DFT results

## monoclinic Y₆Sb₅Se [C2/m], (010) slab, 12.8 Å film
DFT-HSE06 results
calculated band gap Eg: 0.00 eV

## Ca2YZn3 [P4/mmm], (110) surface, 10.1 Å film
DFT-r2SCAN results
calculated band gap Eg: 0.00 eV

## triclinic MgGeF₄ [P1]
r2SCAN+rVV10 results
calculated band gap Eg: 4.96 eV

## full-Heusler ScPd₂Sn, (110) slab, 4.6 Å film
r2SCAN+SOC results
calculated band gap Eg: 0.00 eV
measured: bulk ScPd2Sn (BiF3 type, Fm-3m): band gap 0 eV (a metal, no gap)